Simulation summary

SrMgAg in P4/nmm by rev-vdW-DF2 => density of electronic states g(E) within roughly 0.2 eV on either side of the Fermi level 0.659 states/eV per atom
Sc3As2S in P-3m1, (0001) biaxial strain, ε∥ = +3.6%, ε⊥ = 0 by HSE06 => minimum optical phonon frequency ω_min at the Γ point (imaginary modes negative) 102.3 cm-1